| crystal | space group | system | method | remark | result |
|---|---|---|---|---|---|
| fluorite-type PtSn₂ | - | Cd substitutional on Pt (Cd_Pt), 1 in every 8 substituted | vdW-DF2 | doubtful: it includes the strain energy of another functional's geometry | substitution energy E_sub 1.41 eV |
| Ca2Pt3AlSi4 | C222 | Ni substituting for Pt (4-fold site), 1 in 9 | HSE06 | - | substitution energy E_sub 1.36 eV |
| ScAuSi | P-6m2 | neutral O interstitial, 24-atom cell, from the pure elements | SevenNet-l3i5 (machine-learned potential) | doubtful: the cell, or its vacuum, may be too small for this result | defect formation energy -2.78 eV |
| VTiSi₄ | F222 | - | SevenNet-l3i5 (machine-learned potential) | - | bulk modulus B0 147 GPa |